With AM05, we obtain for ordered In0.25Ga0.75As0.5Sb0.25P0.25 [Pm, monoclinic] an energy of mixing ΔE_mix (reference states: InGa3As2Sb2 and InGa3As2P2, both in space group Amm2) of 23.94 meV/atom.